DFT results

## BN [P6₃mc, #186], WZ, [101̄0] tension, other σij = 0
r²SCAN results
Young's modulus E in the linear elastic regime: 952 GPa

## Si [P63/mmc], hexagonal-diamond structure, in tension along [2-1-10], other stresses relaxed
r²SCAN results
Young's modulus E in the linear elastic regime: 183 GPa

## BAs [F4̄3m, #216], tensile loading in the [210] direction, uniaxial stress state
r²SCAN results
Young's modulus E in the linear elastic regime: 296 GPa